crystal; space group; functional; remark; net moment [μB/atom]
Sc₁₆CrAl₄₇; I4/mmm; DFT-r2SCAN; the magnetic order is undecided; 0.1
Cu₂MgSiTeSe₃; Cm; r2SCAN+rVV10; -; 0.0
Nb₂Ga₃; Fdd2; DFT-r2SCAN; -; 0.0
ScTaGe; P4/nmm; r2SCAN+rVV10; -; 0.2
YZr₂Ga; P4/mmm; r2SCAN+rVV10; -; 0.0
Pd₄Ag₅; I4/mmm; DFT-r2SCAN; -; 0.0
B4PF9; Pnma; DFT-r2SCAN; -; 0.0
ZnIn₂GeN₄; I4̄2m; DFT-r2SCAN; -; 0.0
CeIrPH; P4/nmm; DFT-r2SCAN; -; 0.0
Pb₃Fe₂Te₂O₁₂; Cc; r2SCAN+U; -; 0.0
Ba₃(UO₂)₂(As₂O₇)(AsO₄)₂; C2/c; r2SCAN+rVV10; -; 0.0
TmAgS2; I41md; DFT-r2SCAN; 4f moments left out; 0.0